Calculated properties

an As dangling bond (backed by three Ga) with added F near the interface of HfO2 on GaAs(110), 0.9 Å into the GaAs from interface 1, the upper (110) face of GaAs against HfO2; r2SCAN (remark: one site in one model; the site was built around H, so may be tight; a lower structure may be missing; the passivant doesn't stay bonded at the defect; the defect moves or rebonds away from this site; not checked against measurements); binding energy (positive if bound) relative to interstitial F 6.7 Å into the GaAs (Fermi level at the VBM of GaAs) 2.00 eV; binding energy (positive if bound) relative to interstitial F 6.7 Å into the GaAs (Fermi level at mid-gap of GaAs) 2.00 eV; binding energy (positive if bound) relative to interstitial F 6.7 Å into the GaAs (Fermi level at the CBM of GaAs) 2.00 eV